ZrSe2S6 (#12) by rVV10 => mh* (harmonic average over directions) 0.317 m0
Na2In2OSe3 (#5) by HLE16 (remark: doubtful) => mh* (harmonic average over directions) 2.585 m0
OsHBr6 (#12) by rVV10 (remark: doubtful: the gap is so narrow that the bands may be inverted) => mh* (harmonic average over directions) 1.006 m0
Ga4AlSb4As (#44) by DFT-r2SCAN => mh* (harmonic average over directions) 0.098 m0